Calculations on a surface Si atom (bonded to 4 Ni and Si, and to Cl of the adsorbate; 0.1 Å above the adsorbate-free surface's top heavy atom) beside intact adsorbed MoOCl4 on clean NiSi(010) (Pnma setting, b the shortest axis) (adsorption density 0.89 nm⁻²) with r2SCAN+rVV10 (remark: the thin slab distorts; the surface is metastable, as it has a lower form; at best metastable, as a reacted form is lower) yield a shortest Si–Ni bond of 2.26 Å, a longest Si–Ni bond of 2.39 Å, a bond distance R(Si–Si) of 2.48 Å and a surface–adsorbate Si–Cl bond length of 2.19 Å.